Calculated properties

monoclinic HfO2(001) after amination, with bridge-bonded NH2 at 3.8 nm⁻² and bridge-bonded OH at 3.8 nm⁻², O atom (in C5H7O2; bonded to C, and to 2 Hf of the surface) of reacted acetylacetone (enol) (split into C5H7O2 (on Hf) and H (on N)), surface coverage 0.95 nm⁻² by PBEsol ΔSCF on r2SCAN+rVV10 geometries (remark: its lab check passed, but had no case like this; the surface is metastable, as it has a lower form; other products may be lower) → core-level O 1s binding energy (from the vacuum level of the adsorbate-free surface, calibrated to one measured line) 536.65 eV, core-level O 1s binding-energy shift (relative to the substrate's own line) 1.83 eV
splitting of RhCl(CO)<sub>2</sub>* into RhCl(CO)* and CO* on the (111) face of rhodium with preadsorbed chlorine at 3.0 × 10¹⁴ cm⁻², surface cell area 1.01 nm² by RPBE//rev-vdW-DF2 (remark: this method puts whole depositions too far uphill) → reaction energy (each species adsorbed separately) -0.55 eV
CHC(O)O_ads on iridium (211) by rev-vdW-DF2 → net Bader charge on the adsorbate -0.79 e, work function change on adsorption (one adsorbate per 1.09 nm²) 0.08 eV, highest harmonic wavenumber of the adsorbate 2973 cm-1
the reaction SiH3SiH2SiH2* → SiH3SiH2* + SiH2* on Si-terminated Mo5Si3(110) by optB88-vdW//rev-vdW-DF2 (remark: the same calculation in rev-vdW-DF2 missed its lab check; a bond is so stretched that an adsorbate may be little more than its pieces) → activation barrier from the adsorbed reactant 0.42 eV
amorphous InGaZnO4 quenched at 270 K/ps, metal atom (of those within 4 Å) whose 1s level changes most at an O vacancy (charge +2) by DFT-r2SCAN (remark: such values missed their lab check; a learned potential made the glass; most sites include a lasting rearrangement of the glass) → size of the quadrupole coupling C_Q of ⁶⁷Zn (mean over 11 sites where that is Zn) 40.7 MHz, size of the quadrupole coupling C_Q of ⁶⁷Zn (lowest of 11 sites where that is Zn) 15.0 MHz, size of the quadrupole coupling C_Q of ⁶⁷Zn (highest of 11 sites where that is Zn) 59.6 MHz, scatter (1σ) of the size of the quadrupole coupling C_Q of ⁶⁷Zn (over 11 sites where that is Zn) 13.3 MHz, size of the quadrupole coupling C_Q of ⁶⁷Zn (mean over the 5 sites where it's bonded to 3 O) 51.7 MHz, size of the quadrupole coupling C_Q of ⁶⁷Zn (mean over the 6 sites where it's bonded to 4 O) 31.4 MHz
[Ba(HPO4)(H2O)8]⁰(aq), capped square antiprismatic, singlet, ligand bound by 1 phosphoryl O, protonated at phosphoryl O; ligand, in any protonation state: phosphate by B3LYP-D4/C-PCM with no outer waters → bond length from Ba to the ligand's phosphoryl O 2.780 Å, shortest bond length from Ba to water 2.828 Å, longest bond length from Ba to water 2.957 Å
hydroxylated alpha-Al2O3 (0001) carrying 15.3 × 10¹⁴ bridging OH/cm², band of the antisymmetric Hf-Cl stretch of Cl bonded to Hf (one mode per cell) at the reacting site before the step O-H* + O-HfCl3* → (O)2HfCl2* + HCl (earlier: HfCl4 binds at O-H and loses Cl as HCl), supercell cross-section 1.4 nm² by rev-vdW-DF2 (remark: not checked against measurements; less sure, as it couples to atoms that were held) → infrared intensity (per cell, field normal to the surface) 6.0 km/mol
Nb in Im-3m, in tension along [100], other stresses relaxed by DFT-r2SCAN (remark: past the first instability in r2SCAN) → stiffness of the softest long-wavelength acoustic wave (at 7.5% tensile strain) -12.5 GPa, stiffness of the softest long-wavelength acoustic wave (at 10% tensile strain) -24.6 GPa, stiffness of the softest long-wavelength acoustic wave (at 17.5% tensile strain) -51.0 GPa
reaction [Cu(H2O)4]⁺ + CN⁻ ⇌ [Cu(CN)(H2O)3] + H2O in water, ligand, in any protonation state: cyanide by LC-ωPBE-D3(BJ)/SMD//B3LYP-D4 with no outer waters (remark: the same calculation in ωB97M-V/SMD missed its lab check; the method's mean absolute error on like measurements is 8.8 log units) → log10 of the binding constant at 25 °C 19.8
nitrogen-on-oxygen substitutional defect in amorphous indium-gallium-zinc oxide (In:Ga:Zn molar ratio of 1:3:2), at an O site with original bond lengths of 1.86, 1.87 and 2.19 Å (Ga–O) and 2.30 Å (In–O) by DFT-r2SCAN (remark: a learned potential made the glass; not checked against measurements, and a related check on crystals missed; one site in one model; includes a lasting rearrangement of the glass) → transition level above valence band (+1/-1) 0.85 eV
Lu-substituted wurtzite AlN (8.33% cation-site substitution), (0001) film, +2% epitaxial strain, one Al44Lu4N48 SQS supercell, single-domain state by DFT-PBEsol (remark: the same calculation in r2SCAN+rVV10 missed its lab check) → piezoelectric constant d33,f of a clamped film (along its normal) 8.99 pm/V
decomposition of adsorbed Ta(NH3)Cl2 to adsorbed Ta(NH3)Cl and adsorbed Cl on the nitrogen-terminated (10-11) face of ε-TaN by optB88-vdW//rev-vdW-DF2 (remark: the same calculation in rev-vdW-DF2 missed its lab check) → activation barrier from the adsorbed reactant 0.19 eV
Langmuir–Hinshelwood step CuCl(ad) + Al(CH3CH(CH2)CH3)2(ad) → Cu(ad) + Al(CH3CH(CH2)CH3)2Cl(ad) on Al-terminated θ-CuAl2(001) by harmonic transition-state theory on RPBE//rev-vdW-DF2 (remark: the saddle has no imaginary mode on a rigid slab; the surface itself rearranges) → log10 of the forward rate constant in s⁻¹ (200 °C, per site at unit coverages) 3.9, log10 of the forward rate constant in s⁻¹ (300 °C, per site at unit coverages) 5.3, log10 of the forward rate constant in s⁻¹ (400 °C, per site at unit coverages) 6.2
*MoOCl4 → *MoOCl3 + *Cl on Mo(110) predosed with boron to 23.2 atoms nm⁻², cell cross-section 1.12 nm^2 by RPBE//rev-vdW-DF2 → reverse activation barrier from the separately adsorbed products 1.82 eV, energy of the transition state relative to the gas-phase reactant -0.31 eV
surface reaction COH(ads) → OH(ads) + C(ads) on aluminum-terminated γ-TiAl(110) by harmonic transition-state theory on RPBE//rev-vdW-DF2 → log10 of the forward rate constant in s⁻¹ (200 °C) 12.3, log10 of the forward rate constant in s⁻¹ (300 °C) 12.4, log10 of the forward rate constant in s⁻¹ (400 °C) 12.5, log10 of the backward rate constant in s⁻¹ (300 °C, per site at unit coverages) -0.3
SiO2/Si(001) interface (model 3), Si dangling bond (backed by three Si, a centre of the Pb family) near the interface, located in Si, interface 1 at a distance of 0.9 Å by DFT-r2SCAN (remark: one site in one model; the same calculation in HSE06 failed its lab check) → transition level above valence band of Si (0/-1) 0.59 eV
defect complex of an O vacancy and 2 N substituted for 2 adjoining O in the vicinity of the a-SiO2–a-InGaZnO4 interface (structural model 2), 1.3 Å from interface 2 on the amorphous InGaZnO4 side by DFT-HSE06 (remark: one site in one model; the defect moves or rebonds away from this site; this method missed its lab check) → isotropic N-14 hyperfine coupling of the atom with the most spin (charge state +3) 23.9 MHz
Si-terminated C54 TiSi2(010) with one adsorbed H atom per cell, cut with its top layer 0.72 Å above the next (Ti) layer, 163 Å² surface cell, with a the shortest axis and c the longest by LAK + Boltzmann transport (remark: the same calculation in r2SCAN missed its lab check on pure metals; the bare face reconstructs in this cell) → diffuseness 1 - p of electron scattering (share of drift momentum lost, 0 if specular) 0.550, added resistivity times thickness per surface of a thick film (averaged over current directions) 10.65 μΩ cm nm, added resistivity times thickness per surface of a thick film (current along [100]) 7.27 μΩ cm nm, added resistivity times thickness per surface of a thick film (current along [001]) 14.24 μΩ cm nm, diffuse-scattering cross-section per defect 17.0 Å², rise in resistivity times thickness over the clean surface's, scaled to one defect per nm² 3.28 μΩ cm nm
amorphous SiO2 with 4.1 OH per nm², reaction O-H* + Hf(NEtMe)4 → O-Hf(NEtMe)3* + HNEtMe (Hf(NEtMe)4 = tetrakis(ethylmethylamido)hafnium) at a full inhibitor layer of bis(dimethylamino)dimethylsilane (bound by SiMe2(NMe2)2 + H* → SiC4H12N* + C2H7N; 2.1 per nm²), 1.45 nm² cell by ωB97M-V//r2SCAN+rVV10 (remark: not checked against measurements; from a constrained structure, not a true saddle; one patch of a glass that a learned potential made; the slab has a lower form) → transition-state energy (relative to the separated reactants) -0.20 eV, activation barrier (from the adsorbed state) 0.69 eV
amorphous Ga2O3, Ga atom (bonded to 4 O; to 5 O without the defect; 3.67 Å from the defect) at an O vacancy holding one H (charge +1; as H on metal; the missing O was bonded to 3 Ga; nearest metals Ga at 1.7 Å, Ga at 1.9 Å, Ga at 2.1 Å, Ga at 3.3 Å and Ga at 3.4 Å) by DFT-r2SCAN (remark: such values missed their lab check; a learned potential made the glass) → quadrupole coupling C_Q of ⁷¹Ga 17.4 MHz, field-gradient asymmetry η 0.25
reaction SiClI3* → SiI3* + Cl* on Si-terminated ZrSi2(021) (axes c < a < b) by RPBE//rev-vdW-DF2 (remark: the path may rise further; only an estimate, as no saddle converged; the top lies below the separated reactants or products) → energy of the transition state relative to the gas-phase reactant 0.22 eV
CHC* + O* → C2* + OH* on Cu(111) by RPBE//rev-vdW-DF2 → activation barrier from the separately adsorbed reactants 0.87 eV
In-Ga-Zn oxide (amorphous, 1:1:2 metal atomic ratio), O atom (bonded to 1 In, 1 Ga and 1 Zn at 1.81 to 2.16 Å), defect-free, melt-quenched sample 1 by LAK on r2SCAN geometries (remark: such values missed their lab check; a learned potential made the glass) → quadrupole coupling C_Q of ¹⁷O 4.37 MHz
amorphous organosilicate dielectric (SiCOH) averaging 0.67 methyl groups per silicon atom (simulated as Si27C18O45H54), reaction Si-CH3 + HCl → Si-Cl + CH4 of one molecule with one Si-CH3 bond, attack at the Si of one SiO3C1 unit, 1.85 Å bond taken as typical, leaving C attached to 3 H and 1 Si at 108°, 112° and 113° to this bond by rev-vdW-DF2 on r2SCAN+rVV10 geometries (remark: barely checked against measurements; the glass is a bond-switching model; probably about 0.2 eV too low, to judge by coupled cluster on molecules) → transition-state energy (relative to the free gas and the empty glass) 1.67 eV, activation barrier (from the molecule's lowest state beside the bond) 2.03 eV
hydrogenated amorphous SiCN with 39 atomic percent hydrogen (simulated as Si36N22C28H54), reaction Si-H + HCl → Si-Cl + H2 of one molecule with one Si-H bond, mean from a sample of 3 typical bonds by rev-vdW-DF2 on r2SCAN+rVV10 geometries (remark: the same calculation in r2SCAN+rVV10 missed its lab check on reaction energies; the glass is a bond-switching model) → reaction energy (from the free gas and the empty glass, with the by-product removed to the gas, negative if favourable) -0.95 eV
amorphous In-Ga oxide (In:Ga = 1:5), O atom (bonded to 1 In and 2 Ga; 3.27 Å from the defect) at an O vacancy (charge +2; the missing O was bonded to 4 Ga; nearest metals Ga at 2.2 Å, Ga at 2.2 Å, Ga at 2.5 Å, Ga at 2.7 Å and Ga at 3.5 Å) by DFT-r2SCAN (remark: such values missed their lab check; a learned potential made the glass; the sign means little, as η is near 1) → quadrupole coupling C_Q of ¹⁷O -3.94 MHz, field-gradient asymmetry η 1
a single F adatom on bare β-Mo2N(001) by r2SCAN+rVV10 (remark: not checked against measurements; the slab's magnetism may be an artefact) → adsorption energy from the free atom (negative if bound) -5.196 eV
the gas-phase dissociation Ti(SH) → Ti + SH by CCSD(T)//ωB97X-D3(BJ) (remark: not checked against measurements; a ground state's spin is unsure) → bond dissociation energy at 0 K 3.00 eV
bare (0001) face of cobalt, reaction [C4H9S]* + Ru(tmm)(CO)3 → [C4H9S]Ru(tmm)(CO)2* + CO (Ru(tmm)(CO)3 = tricarbonyl(trimethylenemethane)ruthenium) at a full inhibitor layer of butanethiol (bound by BuSH → C4H9S* + ½ H2; 6.1 per nm²), supercell area 1.47 nm², p_gas = 10 Pa by transition-state theory on optB88-vdW//r2SCAN+rVV10 (remark: not checked against measurements; from a constrained structure, not a true saddle; with estimated vibrations) → log10 of the rate constant of the reaction from the adsorbed state in s⁻¹ (250 °C) -60.4
F_O in a-HfO2 between ruthenium electrodes with (0001) surfaces, 3.0 Å from the electrode's outer plane at interface 1, in the amorphous HfO2, at a site bonded to 3 Hf + 1 Ru, 10.5×10¹³ per cm² by DFT-r2SCAN (remark: one site in one model; the defect moves or rebonds away from this site; includes another atom's leaving its site; includes a wider rearrangement of the stack; not checked against measurements) → formation energy at the electrode's Fermi level (against F2 molecules and O2 molecules) -0.52 eV
Ga solute atom at the [001] symmetric tilt Σ5 (210) grain boundary in face-centred cubic Al, interstitial site of lowest energy, 1 impurity atom per 0.89 nm² by DFT-r2SCAN (remark: this method missed its lab check) → segregation energy from a substitutional site in bulk Al (negative if bound) -0.04 eV
amorphous Ga-Zn oxide (Ga:Zn = 1:2), O atom (bonded to 4 Zn; 3.31 Å from the defect) at an O vacancy holding two H (charge +2; as one H on metal and a hydroxyl; the missing O was bonded to 2 Ga and 1 Zn; nearest metals Ga at 1.8 Å, Ga at 1.9 Å, Zn at 2.3 Å, Zn at 2.7 Å and Zn at 3.6 Å) by DFT-r2SCAN (remark: such values missed their lab check; a learned potential made the glass) → quadrupole coupling C_Q of ¹⁷O 3.70 MHz, field-gradient asymmetry η 0.23